First-principles data

We ran r²SCAN on KBaCeSbO6 in F-43m and found that its net spin moment is 0.00 μB per atom.
When BiAs in R3m is calculated with r2SCAN+rVV10, the net spin moment is 0.00 μB per atom.
We ran r2SCAN+rVV10 on Na2SbAsSeS3 in P1 and found that its net spin moment is 0.00 μB per atom.
We ran r2SCAN+rVV10 on KTiO(NO3)3 in P21 and found that its net spin moment is 0.00 μB per atom.
When GeBrCl2 in C2/c is calculated with r2SCAN+rVV10, the net spin moment is 0.00 μB per atom.
We ran r²SCAN on LaSi2 in P42/mmc and found that its net spin moment is 0.00 μB per atom.
We ran r²SCAN on CaRe2O8 in P213 and found that its net spin moment is 0.00 μB per atom.
When MgRhPdSb in P4/nmm is calculated with r²SCAN, the net spin moment is 0.00 μB per atom.